Computed values

We ran HSE03 on the (010) surface plane of monoclinic In2GaP2As in Cm, No. 8 (8.2 Å thin film) and found that its calculated E_gap is 1.73 eV.